DFT results

Within rev-vdW-DF2, the Sb_Mo defect 5.2 Å below the Mo(111) surface (remark: this method missed its lab check on pure metals) is found to have a ΔE_sub (Sb from SbH3(g) − 3/2 H2(g), Mo to Mo(s)) of -0.30 eV. Within RPBE on rescaled rev-vdW-DF2 geometries, the Pd_Nb defect 4.6 Å below the Nb(110) surface (remark: the same calculation in rev-vdW-DF2 missed its lab check on pure metals) is found to have a Pd-for-Nb substitution energy vs. solid palladium and niobium of -0.82 eV. B on Zr's site in amorphous Ru50Zr50 (mean over sites) was studied in PBEsol on r²SCAN geometries (remark: not checked against measurements; a learned potential made the glass; only 1 site gave a value), where its substitutional formation energy referenced to bulk B and bulk Zr equals 1.85 eV. La on Ta's site in amorphous Ta40W35Si25 (mean over sites) was studied in RPBE on r²SCAN geometries (remark: not checked against measurements; a learned potential made the glass; only 2 sites gave a value), where its substitutional formation energy referenced to bulk La and bulk Ta equals 2.89 eV.